Simulation summary

Task: estimate the DFT-r2SCAN result for Ta2FeCoRh2Zn2 (space group P-4m2).
Answer: reflectance trough wavelength 720 nm and dip reflectivity R_dip 49 %

Task: estimate the DFT-r2SCAN result for Ca3Pt4Ge4 (space group Immm, No. 71).
Answer: reflectance trough wavelength 410 nm and dip reflectivity R_dip 40 %

Q: What does DFT-r2SCAN give for Zr2CuAs (space group P21/m)?
A: The reflectance trough wavelength is 460 nm and the dip reflectivity R_dip is 41 %.

Task: estimate the DFT-r2SCAN result for Zr4Pd2N (space group Fd-3m, No. 227).
Answer: reflectance trough wavelength 510 nm and dip reflectivity R_dip 38 %

Task: estimate the DFT-r2SCAN result for Ca2Pt4ZnSb3 (space group P-4m2).
Answer: reflectance trough wavelength 420 nm and dip reflectivity R_dip 36 %

Task: estimate the DFT-r2SCAN result for V6Mo5Si (space group Immm, No. 71).
Answer: reflectance trough wavelength 490 nm and dip reflectivity R_dip 56 %

Task: estimate the DFT-r2SCAN result for Ca2MgCu4Ga3 (space group P-4m2, No. 115).
Answer: reflectance trough wavelength 400 nm and dip reflectivity R_dip 39 %

Q: What does DFT-r2SCAN give for Y2Ag2Ge3 (space group Cmcm, No. 63)?
A: The reflectance trough wavelength is 530 nm and the dip reflectivity R_dip is 48 %.

Task: estimate the DFT-r2SCAN result for CaVRh2 (space group P4/mmm, No. 123).
Answer: reflectance trough wavelength 700 nm and dip reflectivity R_dip 54 %

Task: estimate the r2SCAN+rVV10 result for KLa4Te5 (space group Immm, No. 71).
Answer: reflectance trough wavelength 560 nm and dip reflectivity R_dip 14 %

Task: estimate the DFT-r2SCAN result for La2CCl (space group R-3m, No. 166).
Answer: reflectance trough wavelength 540 nm and dip reflectivity R_dip 19 %

Q: What does DFT-r2SCAN give for La2PdAl10 (space group I4/mmm, No. 139)?
A: The reflectance trough wavelength is 460 nm and the dip reflectivity R_dip is 58 %.

Q: What does DFT-r2SCAN give for LaPtAuIn (space group F-43m, No. 216)?
A: The reflectance trough wavelength is 480 nm and the dip reflectivity R_dip is 31 %.

Q: What does DFT-r2SCAN give for VCrPt2 (space group P4/mmm, No. 123)?
A: The reflectance trough wavelength is 700 nm and the dip reflectivity R_dip is 53 %.

Q: What does DFT-r2SCAN give for Pt9AuGa2 (space group P4/mmm, No. 123)?
A: The reflectance trough wavelength is 740 nm and the dip reflectivity R_dip is 60 %.

Task: estimate the DFT-r2SCAN result for Fe4Ni5 (space group I4/mmm, No. 139).
Answer: reflectance trough wavelength 740 nm and dip reflectivity R_dip 59 %

Task: estimate the DFT-r2SCAN result for Sc3MgRh4 (space group R-3m, No. 166).
Answer: reflectance trough wavelength 440 nm and dip reflectivity R_dip 33 %

Task: estimate the DFT-r2SCAN result for Sr3Ru4Ge4 (space group I-43m).
Answer: reflectance trough wavelength 510 nm and dip reflectivity R_dip 33 %

Q: What does DFT-r2SCAN give for Mg14ZrNi (space group P-6m2, No. 187)?
A: The reflectance trough wavelength is 460 nm and the dip reflectivity R_dip is 70 %.

Q: What does r2SCAN+rVV10 give for La4OsRhCl2 (space group P2/m, No. 10)?
A: The reflectance trough wavelength is 560 nm and the dip reflectivity R_dip is 34 %.

Task: estimate the DFT-r2SCAN result for Sc2NbRh5 (space group Pbam, No. 55).
Answer: reflectance trough wavelength 390 nm and dip reflectivity R_dip 48 %

Task: estimate the DFT-r2SCAN result for ordered Ba0.5Sr0.5Pt2 (space group F-43m, No. 216).
Answer: reflectance trough wavelength 420 nm and dip reflectivity R_dip 36 %

Task: estimate the DFT-r2SCAN result for TiRhCu (space group C2/c, No. 15).
Answer: reflectance trough wavelength 390 nm and dip reflectivity R_dip 53 %

Task: estimate the r2SCAN+rVV10 result for Ag3Te2S (space group Cmcm, No. 63).
Answer: reflectance trough wavelength 460 nm and dip reflectivity R_dip 22 %